Computed values

monoclinic In₅GaAsPSb₄ in #8 by r2SCAN => density ρ 5.468 g/cm3, avg. NN distance rNN 2.646 Å, unit-cell edge length a 19.35 Å, length of lattice vector b 4.462 Å, cell length c 8.939 Å, β angle of the conventional unit cell 103.3 °
orthorhombic ordered HfVSi₀.₇₅Ge₀.₂₅ in #38 by r2SCAN => density ρ 9.303 g/cm3, avg. NN distance rNN 2.609 Å, unit-cell edge length a 5.192 Å, length of lattice vector b 5.193 Å, cell length c 14.23 Å, average bond length from Ge to its 9 closest atoms 2.667 Å
tetragonal ordered Ba₂Ga₃Al₄Si₀.₅Ge₀.₅ in #121 by r2SCAN => density ρ 4.714 g/cm3, avg. NN distance rNN 2.817 Å, unit-cell edge length a 6.486 Å, cell length c 21.51 Å, average bond length from Ge to its 4 closest atoms 2.675 Å, average bond length from Si to its 4 closest atoms 2.618 Å
CoIrPd6Zn8 in I4/mmm by r2SCAN => density ρ 10.76 g/cm3, avg. NN distance rNN 2.587 Å, unit-cell edge length a 4.277 Å, cell length c 23.83 Å, average bond length from Ir to its 8 closest atoms 2.551 Å, average bond length from Co to its 8 closest atoms 2.551 Å
Mg2GaAlIn2O8 in Cm by HSE06 => density ρ 5.321 g/cm3, avg. NN distance rNN 1.940 Å, unit-cell edge length a 10.36 Å, length of lattice vector b 6.105 Å, cell length c 6.030 Å, β angle of the conventional unit cell 124.6 °
monoclinic Bi₃SbS₂Se₂Te₂ in #6 by HSE06+D3 => density ρ 6.798 g/cm3, avg. NN distance rNN 2.821 Å, unit-cell edge length a 7.150 Å, length of lattice vector b 4.125 Å, cell length c 10.53 Å, β angle of the conventional unit cell 105.4 °
monoclinic zirconium tungstate in #15 by r2SCAN => density ρ 6.875 g/cm3, avg. NN distance rNN 1.849 Å, unit-cell edge length a 11.94 Å, length of lattice vector b 7.483 Å, cell length c 7.483 Å, β angle of the conventional unit cell 122.0 °; vs experiment: ZrW2O8 (cubic, P213): density 5210 kg/m³
triclinic ordered Sr₂Pt₂In₀.₅Ga₀.₅Sn₃ in #1 by PBEsol => density ρ 8.825 g/cm3, avg. NN distance rNN 2.830 Å, unit-cell edge length a 6.149 Å, length of lattice vector b 8.741 Å, cell length c 8.742 Å, average bond length from In to its 3 closest atoms 2.801 Å
monoclinic Hf₂PtS₆ in #12 by r2SCAN+D3(BJ) => density ρ 6.504 g/cm3, avg. NN distance rNN 2.466 Å, unit-cell edge length a 13.35 Å, length of lattice vector b 3.593 Å, cell length c 8.252 Å, β angle of the conventional unit cell 106.2 °
monoclinic Si₃CN₄ in #6 by HSE06 => density ρ 3.002 g/cm3, avg. NN distance rNN 1.629 Å, unit-cell edge length a 4.547 Å, length of lattice vector b 2.765 Å, cell length c 6.702 Å, β angle of the conventional unit cell 91.12 °
triclinic Cd₃HgMg₂O₆ in #1 by r2SCAN => density ρ 6.343 g/cm3, avg. NN distance rNN 2.046 Å, unit-cell edge length a 5.507 Å, length of lattice vector b 6.116 Å, cell length c 6.119 Å, average bond length from Hg to its 4 closest atoms 2.286 Å
cubic ordered K₀.₅Rb₀.₅UO₃ in #225 by PBEsol => density ρ 7.285 g/cm3, avg. NN distance rNN 2.327 Å, unit-cell edge length a 8.596 Å, average bond length from Rb to its 12 closest atoms 3.039 Å, average bond length from K to its 12 closest atoms 3.039 Å
Co2Zr3Ge4 in C2/m by r2SCAN => density ρ 7.711 g/cm3, avg. NN distance rNN 2.461 Å, unit-cell edge length a 10.20 Å, length of lattice vector b 3.974 Å, cell length c 7.674 Å, β angle of the conventional unit cell 109.2 °
orthorhombic ordered YAs₀.₂₅P₀.₅Sb₀.₂₅ in #65 by r2SCAN => density ρ 5.078 g/cm3, avg. NN distance rNN 2.897 Å, unit-cell edge length a 8.295 Å, length of lattice vector b 11.72 Å, cell length c 4.133 Å, average bond length from As to its 6 closest atoms 2.866 Å
Na2SnI2Cl2 in Cmmm by PBEsol => density ρ 3.703 g/cm3, avg. NN distance rNN 2.958 Å, unit-cell edge length a 8.322 Å, length of lattice vector b 12.65 Å, cell length c 4.171 Å, average bond length from I to its 4 closest atoms 3.144 Å
CaSn3GeO9 in C2 by HSE06 => density ρ 5.053 g/cm3, avg. NN distance rNN 1.952 Å, unit-cell edge length a 7.662 Å, length of lattice vector b 11.38 Å, cell length c 5.106 Å, β angle of the conventional unit cell 115.2 °